First-principles data

Rh2IrSe6 (space group C2/m, no. 12); DFT-r2SCAN; states at the Fermi level per eV per atom of its element (Rh 4d) 0.22; states at the Fermi level per eV per atom of its element (Ir 5d) 0.23; states at the Fermi level per eV per atom of its element (Se 4p) 0.16
La4PS3 (space group I4/mmm, no. 139); r²SCAN+rVV10; electrons per atom (filled shells, La 5d) 2.0; electrons per atom (filled shells, La 4f) 0.2; band centre from the Fermi level (filled shells, La 4f) -2.49 eV; electrons per atom (filled shells, P 3p) 3.7; band centre from the Fermi level (filled shells, P 3p) -2.81 eV; electrons per atom (filled shells, S 3p) 4.5